Simulation summary

According to HSE06, Ga3B2P3Sb2 (R3m) (-0.5% biaxial strain in the (0001) plane) has a computed band gap of 0.00 eV.

At the PBEsol level, LaYNi8Ge2 (Immm) shows a formation energy of -0.51 eV/atom.

At the PBEsol level, LiNbRhGa (F-43m) shows a formation energy of -0.53 eV/atom.

According to LDA, NaO (Cmce) has a mean electronic relative permittivity of 2.486 and a long-wavelength refractive index (mean over directions) of 1.577.

According to PBEsol, K2CrH5 (P4/mmm) (remark: not the ground state) has a bulk modulus of 22 GPa.

According to PET-OMat-S (machine-learned potential), InGa4PSb4 (R3m) (remark: without LO-TO splitting) has a highest zone-center phonon of 297 cm-1.

At the SevenNet-0 (machine-learned potential) level, Co2Fe (C2/c) shows a volume of 11.1 Å³/atom.

At the PBEsol level, LaCuS2 (P3m1) (pressurized to 3 GPa) (remark: without LO-TO splitting) shows a highest zone-center phonon of 346 cm-1.

According to SevenNet-0+D3(BJ) (machine-learned potential), Sb3AsO4F4 (P1) has a bulk modulus of 18 GPa.

According to HSE06, TaNbCu2Si4 (P4mm) has a formation energy of -0.45 eV/atom.

According to PBEsol, Rh5CuAl4 (P4/mmm) has a bulk modulus of 212 GPa.

According to PET-MAD-S 1.6 (machine-learned potential), AgTlSe2 (R-3m) has a lowest optical phonon at the zone centre (negative if imaginary) of 47.52 cm⁻¹.

According to r2SCAN, HgZn5S4Te2 (Cm) has a lowest optical phonon at the zone centre (negative if imaginary) of 34.13 cm⁻¹.

At the PET-OMAD-S (machine-learned potential) level, Ca4Mg (I4/m) (remark: without LO-TO splitting) shows a highest zone-center phonon of 173 cm-1.

At the LDA level, NaZnCdAlSe3S (P1) shows an energy of mixing from NaCd2AlSe3S and NaZn2AlSe3S in the Cm structure of -4.263 meV/atom.

At the MACE-MPA-0 (machine-learned potential) level, Mg3BeAs2O (P4/mmm) shows a formation energy of -0.75 eV/atom.